| Crystal | Symmetry | Case | Theory | Result |
|---|---|---|---|---|
| Mg2Hg3Se3Te2 | R3m | -3% biaxial strain in the (0001) plane | B3PW91 | theoretical direct band gap 0.327 eV |
| Ga2STe2 | Imm2 | at 6 GPa | HSE12 | theoretical direct band gap 2.385 eV |
| Li4HfS4 | I-42m | - | hybrid DFT (HSE06) | theoretical bandgap 4.18 eV |
| Pb2Sn2ZnTe5 | P3m1 | - | r²SCANh | theoretical bandgap 1.11 eV |